First-principles data

DFT-r2SCAN run on Zr₃Ti₂Pt₃ in P6₃/mcm finished: bulk modulus B = 163 GPa
DFT-r2SCAN run on LuY₆SbSe₇ in F4̄3m finished: bulk modulus B = 68 GPa
r2SCAN+rVV10 run on Hg3As4O8 in P21/c finished: bulk modulus B = 16 GPa
DFT-r2SCAN run on Ti₂TaRe₃ in P4/mmm finished: bulk modulus B = 258 GPa